CHNH* → HCN* + H* on Ru(101̄5) was studied in RPBE//rev-vdW-DF2, where its activation energy (E_a) relative to the adsorbed reactant state equals 1.10 eV.
Within optB88-vdW//rev-vdW-DF2, decomposition of adsorbed CCHCO to adsorbed CHC and adsorbed CO on the Rh(211) surface (remark: the same calculation in rev-vdW-DF2 missed its lab check) is found to have an activation energy (E_a) relative to the adsorbed reactant state of 0.42 eV.
the reaction Mo(CO)(NO)* → Mo(NO)* + CO* on Mo(321) was studied in rev-vdW-DF2 (remark: this method missed its lab check; a lower path, on which other bonds change too, may exist), where its activation energy (E_a) relative to the adsorbed reactant state equals 0.78 eV.
Within rev-vdW-DF2, the reaction Mo((CH3)3CN)(NH3)* → Mo((CH3)3CN)(NH2)* + H* on Mo/N-terminated β-Mo2N(001) (remark: this method missed its lab check; the program warned about an electronic state) is found to have an activation energy (E_a) relative to the adsorbed reactant state of 0.27 eV.
the reaction CH3N(CH)CH2CN(CH3)CH3* → CH3N(C)CH2CN(CH3)CH3* + H* on Ni(111) was studied in r²SCAN+rVV10//rev-vdW-DF2 (remark: the same calculation in rev-vdW-DF2 missed its lab check), where its activation energy (E_a) relative to the adsorbed reactant state equals 0.39 eV.
Within RPBE//rev-vdW-DF2, the reaction CoCp2* → Co(cyclo[CCHCHCHCH])(Cp)* + H* on Co(0001) (remark: it probably has a faster way to split) is found to have an activation energy (E_a) relative to the adsorbed reactant state of 0.69 eV and a transition-state energy relative to the gas-phase reactant of 0.56 eV.
the elementary step Al(CH₃)₃F* + * → Al(CH₃)₃* + F* on Al₃Ti(110) with Al termination was studied in optB88-vdW//rev-vdW-DF2 (remark: the same calculation in rev-vdW-DF2 missed its lab check), where its activation energy (E_a) relative to the adsorbed reactant state equals 0.81 eV.
Within optB88-vdW//rev-vdW-DF2, the reaction Ir(CH3C(O)CHC(CH2)O)(acac)2* → Ir(acac)2* + CH3C(O)CHC(CH2)O* on Al/Ir-terminated IrAl(110) (acac: acetylacetonate) (remark: the same calculation in rev-vdW-DF2 missed its lab check; the barrier may be far too high, as the path may not begin at the reactant's lowest pose; only an estimate, as no saddle converged) is found to have an activation energy (E_a) relative to the adsorbed reactant state of 0.28 eV.
CN* → C* + N* on the Si-terminated (111) surface of NiSi₂ was studied in RPBE//rev-vdW-DF2 (remark: the surface itself rearranges; a much lower path may exist), where its activation energy (E_a) relative to the adsorbed reactant state equals 3.20 eV.
the dissociation of adsorbed HF into adsorbed F and H on Ir(211) was studied in RPBE//rev-vdW-DF2, where its activation energy (E_a) relative to the adsorbed reactant state equals 0.38 eV and its transition-state energy relative to the gas-phase reactant equals 0.35 eV.
the reaction Al(CH3CH(CH2)CH3)(acac)* → Al(CH3CH(CH2)CH3)* + acac* on Al-terminated RuAl(100) (acac: acetylacetonate) was studied in r²SCAN+rVV10//rev-vdW-DF2 (remark: the same calculation in rev-vdW-DF2 missed its lab check; DFT didn't follow the whole path), where its activation energy (E_a) relative to the adsorbed reactant state equals 2.50 eV.
SiHBr₃* dissociation to SiHBr₂* + Br* over the hexagonal MoSi₂(101̄1) surface with Si termination was studied in r²SCAN+rVV10//rev-vdW-DF2 (remark: the same calculation in rev-vdW-DF2 missed its lab check; the saddle is mainly another motion than the bond's breaking; further bonds break past the saddle), where its activation energy (E_a) relative to the adsorbed reactant state equals 0.33 eV and its transition-state energy relative to the gas-phase reactant equals -0.19 eV.
Within optB88-vdW//rev-vdW-DF2, SiHN(C(CH₃)(NCH(CH₃)₂))(CH(CH₃)₂)* → SiN(C(CH₃)(NCH(CH₃)₂))(CH(CH₃)₂)* + H* on Si-terminated CoSi₂(111) (remark: the same calculation in rev-vdW-DF2 missed its lab check) is found to have an activation energy (E_a) relative to the adsorbed reactant state of 0.99 eV.
Within rev-vdW-DF2, the elementary step Ta(NH)Br₃(ad) → TaBr₃(ad) + NH(ad) on ε-TaN(101̄1) terminated by N atoms (remark: this method missed its lab check; the saddle has no imaginary mode on a rigid slab; the barrier may be too low, as DFT didn't follow the whole path) is found to have an activation energy (E_a) relative to the adsorbed reactant state of 0.60 eV.
CH₃CH(CH₂)CH₃(a) → CH₃C(CH₂)CH₃(a) + H(a) on RhAl(110)-Al/Rh was studied in rev-vdW-DF2 (remark: this method missed its lab check), where its activation energy (E_a) relative to the adsorbed reactant state equals 0.45 eV.
the elementary step *SiH₃N(C(CH₃)(NCH(CH₃)₂))(CH(CH₃)₂) → *iPr-amd + *SiH₃ on CoSi(100) (Co/Si-terminated) (iPr-amd: N,N'-diisopropylacetamidinate) was studied in rev-vdW-DF2 (remark: this method missed its lab check; a lower path, on which other bonds change too, may exist; it probably has a faster way to split), where its activation energy (E_a) relative to the adsorbed reactant state equals 1.68 eV and its transition-state energy relative to the gas-phase reactant equals -0.85 eV.